DFT results

Calculations on the neutral $\mathrm{V_{P}}$ defect (site 1 of 4) in monoclinic B$_5$NP$_4$ [Cm, monoclinic] (30-atom cell, from the pure elements) with PET-OMat-S (machine-learned potential) yield a formation energy of 4.67 eV. With DFT-PBEsol, we obtain for the neutral $\mathrm{H_{i}}$ defect in tetragonal Cu$_4$KS$_3$ [P4/mmm, tetragonal] (32-atom cell, from the pure elements) a formation energy of 0.49 eV. Calculations on the neutral $\mathrm{Cu_{i}}$ defect in rhombohedral NbSiC$_2$ [R3m, rhombohedral] (28-atom cell, from the pure elements) with AM05 (remark: doubtful: it includes the strain energy of another functional's geometry) yield a formation energy of 0.87 eV. With SevenNet-l3i5 (machine-learned potential), we obtain for the neutral $\mathrm{Si_{Al}}$ defect in tetragonal AlLiSi [P4/nmm, tetragonal] (24-atom cell, from the pure elements) a formation energy of 0.74 eV. With revTPSS, we obtain for a neutral N vacancy (site 2 of 6) in Sc2InAl3N6 [Amm2] (24-atom cell, from the pure elements) (remark: doubtful: it includes the strain energy of another functional's geometry) a formation energy of 2.40 eV. With MACE-MPA-0 (machine-learned potential), we obtain for the neutral $\mathrm{Ge_{i}}$ defect in cubic Ge$_3$N$_4$ (germanium(IV) nitride) [I-43d, cubic] (28-atom cell, N-rich) a formation energy of 7.00 eV. With SevenNet-0 (machine-learned potential), we obtain for the neutral $\mathrm{V_{Al}}$ defect in cubic ordered Al$_{0.75}$In$_{0.25}$N [Pm-3m, cubic] (32-atom cell, from the pure elements) a formation energy of 5.13 eV. Calculations on a neutral N vacancy in Th2N2Se [I4/mmm] (25-atom cell, from the pure elements) with DFT-PBEsol yield a formation energy of 4.03 eV. Calculations on the neutral $\mathrm{V_{Pt}}$ defect in a sheet of PtS$_2$ (platinum(IV) sulfide) (36-atom cell, Pt-rich) with MACE-MPA-0 (machine-learned potential) yield a formation energy of 4.05 eV. Calculations on the neutral $\mathrm{V_{Cd}}$ defect (next to 1 S and 3 Se) in rhombohedral ordered CdS$_{0.5}$Se$_{0.5}$ [R3m, rhombohedral] (28-atom cell, from the pure elements) with DFT-PBEsol yield a formation energy of 3.39 eV. With PET-OMat-S (machine-learned potential), we obtain for a neutral Al-on-Mg antisite (next to 4 Al, 2 In and 6 Mg) in Mg2AlIn [P2/m] (32-atom cell, from the pure elements) a formation energy of 0.23 eV. Calculations on a neutral Ge-on-Si antisite in Ge3SiO8 [C2/m] (48-atom cell, from the pure elements) with DFT-r2SCAN yield a formation energy of 3.12 eV. Calculations on the neutral $\mathrm{P_{As}}$ defect (site 4 of 4) in monoclinic AlGa$_4$PAs$_4$ [Cm, monoclinic] (30-atom cell, from the pure elements) with revPBE+D3(BJ) (remark: doubtful: it includes the strain energy of another functional's geometry) yield a formation energy of -0.17 eV. Calculations on the neutral $\mathrm{P_{Al}}$ defect in zinc-blende aluminium phosphide [F-43m, cubic] (54-atom cell, P-rich) with SevenNet-l3i5+D3(BJ) (machine-learned potential) yield a formation energy of 0.89 eV. With PET-OMat-S (machine-learned potential), we obtain for the neutral $\mathrm{Hg_{S}}$ defect (site 1 of 6) in trigonal HgCd$_2$S$_3$ [P3m1, trigonal] (36-atom cell, from the pure elements) a formation energy of 1.61 eV. With PET-OMAD-S (machine-learned potential), we obtain for the neutral $\mathrm{V_{Cd}}$ defect in cubic KCdCl$_3$ (potassium cadmium trichloride) [Pm-3m, cubic] (40-atom cell, from the pure elements) a formation energy of 3.68 eV. Calculations on the neutral $\mathrm{Si_{i}}$ defect in trigonal Ta$_3$Ti$_3$C$_4$Si$_2$ [P3m1, trigonal] (48-atom cell, from the pure elements) with DFT-PBE (remark: doubtful) yield a formation energy of 1.74 eV. Calculations on a neutral W vacancy in TaNbWP3 [P3m1] (24-atom cell, from the pure elements) with DFT-PBE yield a formation energy of 2.60 eV. Calculations on a neutral Se vacancy in Hf3S5Se [P3m1] (36-atom cell, from the pure elements) with r2SCAN+D3(BJ) yield a formation energy of 4.07 eV. Calculations on the neutral $\mathrm{Al_{Li}}$ defect in α-lithium metaaluminate (64-atom cell, from the pure elements) with SevenNet-l3i5 (machine-learned potential) yield a formation energy of 5.72 eV. Calculations on the neutral $\mathrm{V_{Ge}}$ defect (site 4 of 5) in rhombohedral ordered Sn$_{0.375}$Ge$_{0.625}$ [R3m, rhombohedral] (32-atom cell, Ge-rich) with DFT-PBEsol yield a formation energy of 1.73 eV. Calculations on the neutral $\mathrm{Vac_{Ti}}$ defect (site 2 of 3) in trigonal VTi$_3$Si$_2$C$_2$ [P3m1, trigonal] (32-atom cell, from the pure elements) with r2SCAN+D3(BJ)-ATM (remark: doubtful) yield a formation energy of 5.17 eV. Calculations on the neutral $\mathrm{V_{Zr}}$ defect in cubic ZrAs (zirconium monoarsenide) [Fm-3m, cubic] (32-atom cell, Zr-rich) with DFT (LDA) yield a formation energy of 2.03 eV. With MACE-MPA-0 (machine-learned potential), we obtain for the neutral $\mathrm{V_{Cd}}$ defect in rhombohedral Sn$_2$CdMgO$_6$ [R3, rhombohedral] (40-atom cell, from the pure elements) a formation energy of 4.31 eV. With DFT-PBE, we obtain for a neutral H interstitial in Co3In2S2 [R-3m] (28-atom cell, from the pure elements) (remark: doubtful: it includes the strain energy of another functional's geometry) a formation energy of 0.12 eV. With DFT-r2SCAN, we obtain for the neutral $\mathrm{V_{Ta}}$ defect in hexagonal ordered Ta$_{0.2}$Nb$_{0.8}$N [P-6m2, hexagonal] (40-atom cell, from the pure elements) a formation energy of 3.87 eV. With MACE-MPA-0 (machine-learned potential), we obtain for the neutral $\mathrm{V_{Ba}}$ defect (site 2 of 2) in tetragonal Ti$_3$SrBa$_2$O$_9$ [P4mm, tetragonal] (30-atom cell, from the pure elements) a formation energy of 8.10 eV. Calculations on the neutral $\mathrm{H_{i}}$ defect in cubic Sr$_3$AsCl$_3$ [Pm-3m, cubic] (28-atom cell, from the pure elements) with DFT-PBEsol yield a formation energy of 1.09 eV. Calculations on the neutral $\mathrm{N_{i}}$ defect in trigonal AlGaNP [P3m1, trigonal] (36-atom cell, from the pure elements) with SevenNet-l3i5 (machine-learned potential) yield a formation energy of -0.70 eV. Calculations on a neutral B vacancy (next to 3 N and 1 P) in B2NP [R3m] (28-atom cell, from the pure elements) with DFT-PBEsol (remark: doubtful: it includes the strain energy of another functional's geometry) yield a formation energy of 0.71 eV. With DFT-r2SCAN, we obtain for the neutral $\mathrm{V_{O}}$ defect (site 2 of 3) in orthorhombic ordered Ge$_{0.25}$Si$_{0.75}$O$_2$ [Cmmm, orthorhombic] (24-atom cell, from the pure elements) (remark: doubtful: it includes the strain energy of another functional's geometry) a formation energy of 5.75 eV. Calculations on the neutral $\mathrm{V_{Te}}$ defect (site 2 of 4) in hexagonal ordered W$_{0.25}$Mo$_{0.75}$Te$_2$ [P-6m2, hexagonal] (36-atom cell, from the pure elements) with MACE-MPA-0 (machine-learned potential) (remark: doubtful: it includes the strain energy of another functional's geometry) yield a formation energy of 2.03 eV.